Within r²SCAN, the (110) facet of Sc2CN (P4/mmm) (11.5 Å thick film) is found to have an E_surf of 1.4 J m-2.

Within LDA, the (111) facet of RuAg2 (Fm-3m) (10.8 Å thick film) (remark: doubtful: it includes the strain energy of another functional's geometry) is found to have an E_surf of 1.1 J m-2.

Within GGA-PBEsol, the (110) facet of Rb4HCl3 (P4/mmm) (6.5 Å thick film) is found to have an E_surf of 0.1 J m-2.

Within LDA, the (110) facet of ordered W0.5Mo0.5N (Pmm2) (5.0 Å thick film) (remark: doubtful: it includes the strain energy of another functional's geometry) is found to have an E_surf of 2.5 J m-2.

The (100) facet of Ni2InBi (Pmn2_1) (6.0 Å thick film) was studied in optB88-vdW, where its E_surf equals 1.2 J m-2.

The (11-20) surface of ZrTiN2 (P-6m2) (7.6 Å film) was studied in GGA-PBEsol, where its E_surf equals 2.8 J m-2.

Within PET-OMat-S (machine-learned potential), the (11-20) facet of CdHgSSe (R3m) (8.6 Å thick film) is found to have an E_surf of 0.2 J m-2.

Within GGA-PBEsol, the (0001) facet of A-La2O3 (18.6 Å thick film) (remark: doubtful: it includes the strain energy of another functional's geometry) is found to have an E_surf of 0.8 J m-2.

The (110) facet of beta-brass (CuZn) (Pm-3m) (8.2 Å thick film) was studied in PET-OMat-S (machine-learned potential), where its E_surf equals 1.1 J m-2.

Within GGA-PBE, the (10-10) facet of delta′-NbN (5.2 Å thick film) is found to have an E_surf of 2.1 J m-2.

The (110) facet of MnNiAgGa (P4mm) (4.0 Å thick film) was studied in GGA-PBE, where its E_surf equals 1.1 J m-2.

Within PET-OMat-S (machine-learned potential), the (001) facet of IrCoGeSi (P2_1) (9.4 Å thick film) is found to have an E_surf of 1.7 J m-2.

Within LAK, the (0001) surface of Ba3GaN3 (P63/m) (5.7 Å film) (remark: doubtful: it includes the strain energy of another functional's geometry) is found to have an E_surf of 0.4 J m-2.

Within GGA-PBE, the (0001) facet of trigonal Te (6.0 Å thick film) is found to have an E_surf of 0.2 J m-2.

The (11-20) facet of ordered Cd0.5Zn0.5Te (R3m) (9.0 Å thick film) was studied in PW91, where its E_surf equals 0.2 J m-2.

The (11-20) facet of NbWCN (P3m1) (8.7 Å thick film) was studied in LDA (remark: doubtful: it includes the strain energy of another functional's geometry), where its E_surf equals 3.7 J m-2.

The (11-20) facet of PbMgSeTe (R3m) (4.3 Å thick film) was studied in PET-MAD-S 1.6 (machine-learned potential), where its E_surf equals 0.2 J m-2.

The (001) facet of Fe3Ni4 (C2/m) (17.4 Å thick film) was studied in GGA-PBE, where its E_surf equals 2.1 J m-2.

The (010) facet of GaAl3PAs3 (Cm) (10.0 Å thick film) was studied in SCAN (remark: doubtful: it includes the strain energy of another functional's geometry), where its E_surf equals 0.9 J m-2.

The (11-20) facet of NiPt (R-3m) (6.7 Å thick film) was studied in PET-OMat-S (machine-learned potential), where its E_surf equals 2.3 J m-2.

In experiments on Pt (Fm-3m), the mean surface energy is 2.28 J/m² (at the melting point). The (110) facet of Pt (4.2 Å thick film) was studied in GGA-PBEsol, where its E_surf equals 2.4 J m-2.

Within LDA, the (11-20) facet of ordered AlAs0.5Sb0.5 (R3m) (4.2 Å thick film) (remark: doubtful: it includes the strain energy of another functional's geometry) is found to have an E_surf of 0.7 J m-2.

As measured, Ag (Fm-3m) has a mean surface energy of 1.14 J/m² (crystal-vapour). The (11-20) facet of 2H-Ag (4.3 Å thick film) was studied in GGA-PBE (remark: doubtful: it includes the strain energy of another functional's geometry), where its E_surf equals 0.9 J m-2.

Within GGA-PBEsol, the (010) surface of SrSO3 (P21/m) (13.1 Å film) is found to have an E_surf of 0.6 J m-2.